Formula & Space group & Theory & Result & experimental value \\
\hline
ordered Rb2.5Li0.5Sb & P6_3/mmc, #194 & DFT-HSE06 & calculated direct band gap 0.94 eV; calculated Eg (with SOC) 0.75 eV; calculated lowest direct bandgap including spin-orbit interaction 0.78 eV & - \\
AgPt2Sr4 & Cm, #8 & DFT-r2SCAN & formation enthalpy -0.63 eV per atom & - \\
TaTiSi & P-62m, #189 & DFT-r2SCAN & formation enthalpy -0.66 eV per atom & - \\
cubic barium bismuthate & Fm-3m, #225 & DFT-r2SCAN & abs. cross section per particle volume (small sphere in water, 400–700 nm) 13 μm²/μm³; abs. cross section per particle volume (small sphere in water, 700–1350 nm) 11 μm²/μm³ & - \\
Ga2AgPd3 & P4/mmm, #123 & DFT-r2SCAN & L* 80; CIE a* 1; colour coordinate b* 9; CIELAB chroma C* 9 & - \\
niobium monosulfide & Pnma, #62 & DFT-r2SCAN & Nb 4d projected DOS at the Fermi level (states/eV per Nb atom) 1.15; S 3p projected DOS at the Fermi level (states/eV per S atom) 0.084 & - \\
Ga4PdRh3Sr2 & P-4m2, #115 & DFT-r2SCAN & interband contribution to ε2 at 0.5 eV 68; interband contribution to ε2 at 0.75 eV 58; interband contribution to ε2 at 1 eV 45; interband contribution to ε2 at 1.25 eV 34; interband contribution to ε2 at 1.5 eV 24; interband contribution to ε2 at 2 eV 15 & - \\
OsNaRbCl6 & C2, #5 & r²SCAN+rVV10 & electron band mass 32.00 m_0 & - \\
Mn5Te8 & C2/m, #12 & r²SCAN+rVV10 & formation enthalpy -0.45 eV per atom & - \\
V2Ni3S8 & Pbam, #55 & DFT-r2SCAN & elastic stiffness constant C44 18.2 GPa; elastic stiffness constant C55 29.1 GPa; elastic stiffness constant C66 43.6 GPa & - \\
NbC2H6SeCl5 & Cmc2_1, #36 & r²SCAN+rVV10 & electron band mass 7.00 m_0 & - \\
PuU2Sr3N6 & C2/m, #12 & DFT-r2SCAN & magnetic polarization J 0.46 T; DOS spin polarization at EF 77 % & - \\
Lu2Ba3O5S & P4/mmm, #123 & DFT-r2SCAN & VB1–VB2 splitting 0.00 eV & - \\
BiFeSe3O9 & P2_12_12_1, #19 & r²SCAN+U & elastic stiffness constant C11 64.2 GPa; elastic stiffness constant C12 41.6 GPa; elastic stiffness constant C13 35.3 GPa; elastic stiffness constant C22 88.7 GPa; elastic stiffness constant C23 20.6 GPa; elastic stiffness constant C33 61.8 GPa & - \\
IrRuNi2 & Cm, #8 & DFT-r2SCAN & average imaginary part of the interband relative permittivity (800–2500 nm) 94 & - \\
Bi2K2O5 & P1, #1 & DFT-r2SCAN & hull distance 44 meV atom⁻¹; E_coh 3.61 eV per atom; crystal density 5.44 g cm⁻³; DFT+SOC formation energy -1.246 eV per atom & - \\
PbBaCs2Sb2 & Pmc2_1, #26 & r²SCAN+rVV10 & VB1–VB2 splitting 0.00 eV & - \\
ZnPdZr4 & P4/mmm, #123 & DFT-r2SCAN & real part of the relative permittivity at 633 nm -1.2; imaginary part of the relative permittivity at 633 nm 25 & - \\
InRb2Br5 & I4mm, #107 & DFT-HSE06 & calculated bandgap 3.50 eV & - \\
InHo3N & Pm-3m, #221 & DFT-r2SCAN & elastic stiffness constant C11 202 GPa; elastic stiffness constant C12 45.6 GPa; elastic stiffness constant C44 70.9 GPa & - \\
PdRh8Y3 & R3m, #160 & DFT-r2SCAN & Drude plasma frequency 3.64 eV; Fermi-surface rms average of vF 3.08 ×10⁵ m/s; electrical resistivity times electron MFP 12.8 ×10⁻¹⁶ Ω m²; minimum plasma frequency 3.43 eV; maximum plasma energy ħω_p 3.74 eV; ρ0λ along the best axis 12.3 ×10⁻¹⁶ Ω m² & - \\
Pd2Pt9Au & P4/mmm & DFT-r2SCAN & nearest-neighbour Pd–Pt distance 2.77 Å; Pt–Pt nearest-neighbor distance 2.77 Å; nearest-neighbour Pt–Au distance 2.79 Å & - \\
V3Ga2O8 & C2/c, #15 & r²SCAN+U & elastic stiffness constant C46 0.1 GPa & - \\
V2TaB4 & Immm, #71 & DFT-r2SCAN & unscreened Drude plasma energy 4.92 eV; minimum principal-axis bare plasma energy ħω_p,min 4.62 eV; plasmonic quality factor −ε1/ε2 at 633 nm 0.09; percentage of solar radiation absorbed by an opaque slab 41 %; daylight transmittance of a 10 nm film 24 %; average imaginary part of the interband relative permittivity (800–2500 nm) 37 & - \\
ordered Ta0.8Nb0.2W & P4/mmm, #123 & DFT-r2SCAN & compression modulus 253 GPa & - \\
C6H12F6O8S4Sr & C2/c & r²SCAN+rVV10 & elastic stiffness constant C46 -1.1 GPa & - \\
TaCrGaO6 & P4_2nm, #102 & r²SCAN+U & hull distance 58 meV atom⁻¹; crystal density 7.09 g cm⁻³; DFT+SOC formation energy -2.490 eV per atom & - \\
cadmium metagermanate & C2/c, #15 & DFT-r2SCAN & hull distance 5 meV atom⁻¹; E_coh 4.33 eV per atom; crystal density 5.94 g cm⁻³ & density = 5.7 g/cm³ (diopside type, direct density measurement) \\
Mg3Si6As8 & P4332 & DFT-r2SCAN & modulus of rigidity (G) 29.6 GPa; elastic modulus 74.4 GPa; transverse contraction ratio 0.25; crystal density 3.53 g cm⁻³; K 50.5 GPa; universal anisotropy factor AU 0.30 & - \\
BiTeAt & P3m1, #156 & r²SCAN+rVV10 & occupied Te 5p band center relative to the valence band maximum -1.95 eV; At 6p orbital occupancy per atom 5.2; occupied At 6p band center relative to the valence band maximum -1.87 eV & - \\
Rh2MoMg & P4/mmm, #123 & DFT-r2SCAN & elastic stiffness constant C11 351 GPa; elastic stiffness constant C12 85.6 GPa; elastic stiffness constant C13 132 GPa; elastic stiffness constant C33 220 GPa; elastic stiffness constant C44 120 GPa; elastic stiffness constant C66 81.1 GPa & - \\
TiCaCsF6 & C2/m, #12 & r²SCAN+U & nearest-neighbour Ti–F distance 1.95 Å; nearest-neighbour Ca–F distance 2.22 Å; nearest-neighbour Cs–F distance 3.12 Å & - \\